First-principles data

optB88-vdW predicts that the hafnium zirconium nitride HfZrN2 (P-6m2, hexagonal) (remark: doubtful: it includes the strain energy of another functional's geometry) has a formation energy of -1.9 eV/atom. LDA gives a two-dimensional crystal of BrClNi (bilayer, 0° twist, Cl atop Ni) a largest spin moment on one atom of 1.334 μB.